herzenbergite (stannous sulfide), scheme: MBD-FI, parts: layers by HSE06+TS (on r2SCAN+rVV10's structures) => interlayer binding energy at the HSE06+TS level 33.0 meV/Å²